Computed values

WAs (Cmcm); PBEsol; calculated band-gap energy 0.00 eV
CrHfF₆ (#139), spins alternating (101) planes; HSEsol; calculated band-gap energy 4.04 eV
ZrTiSe3Te (Cm), -3% biaxial strain in the (100) plane; r2SCAN+rVV10; calculated band-gap energy 0.00 eV
HfFe₂Al (#221); PBEsol+DMFT; calculated band-gap energy 0.00 eV
Zr2FeIn (P4/mmm); AM05; calculated band-gap energy 0.00 eV
HfTiRh₆ (#123); r2SCAN; calculated band-gap energy 0.00 eV
2H-niobium disulphide, +2.25% biaxial strain in the (0001) plane, other dimensions held; rev-vdW-DF2; calculated band-gap energy 0.00 eV [experiment: unstrained NbS2 (2H, P63/mmc): band gap = 0 eV (a metal, no gap)]
C₂₆H₁₆Se₂ (#14); r2SCAN0; calculated band-gap energy 3.62 eV